* Si(110), each top Si atom capped by one H, after adsorption of 3.2 HCl nm⁻², simulation cell with a 1.25 nm² cross-section parallel to the surface: r²SCAN+rVV10 (remark: a rebuilt layer, which a real surface needn't reach; from a provisional projection) mean ICOHP before the modification step for the back bonds to silicon that remain intact, at a lifted surface silicon atom bonded to 2 of the added chlorine atoms -5.58 eV, mean ICOHP of unbroken backbonds to Si after surface modification (lifted surface Si bound to 2 of the added Cl atoms) -5.59 eV